First-principles data

amorphous InGaZnO4 (a-InGaZnO4), O atom (of those within 4 Å) whose 1s level changes most at an O vacancy (charge +2) | r2SCAN with a full core hole (remark: such values missed their lab check; a learned potential made the glass; some sites include a lasting rearrangement of the glass) | shift of the centroid of the O K-edge absorption (relative to the same atom without the defect, mean over 71 sites): -0.10 eV | shift of the centroid of the O K-edge absorption (relative to the same atom without the defect, lowest of 71 sites): -0.75 eV | shift of the centroid of the O K-edge absorption (relative to the same atom without the defect, highest of 71 sites): 0.60 eV | scatter (1σ) of the shift of the centroid of the O K-edge absorption (over 71 sites): 0.28 eV | shift of the centroid of the O K-edge absorption (relative to the same atom without the defect, mean over the 5 sites where it's bonded to 2 In and 1 Ga): -0.19 eV
amorphous In-Ga-Zn oxide (In:Ga:Zn = 1:1:2), hydroxyl's O at interstitial H (charge +1) | LAK with a full core hole on r2SCAN geometries (remark: such values missed their lab check; a learned potential made the glass; some sites include a lasting rearrangement of the glass) | shift of the centroid of the O K-edge absorption (relative to the same atom without the defect, mean over 34 sites): 0.91 eV | shift of the centroid of the O K-edge absorption (relative to the same atom without the defect, lowest of 34 sites): 0.33 eV | shift of the centroid of the O K-edge absorption (relative to the same atom without the defect, highest of 34 sites): 1.35 eV | scatter (1σ) of the shift of the centroid of the O K-edge absorption (over 34 sites): 0.23 eV | shift of the centroid of the O K-edge absorption (relative to the same atom without the defect, mean over the 4 sites where it's bonded to 1 Ga and 1 Zn): 0.82 eV | shift of the centroid of the O K-edge absorption (relative to the same atom without the defect, mean over the 7 sites where it's bonded to 2 In and 1 Zn): 0.87 eV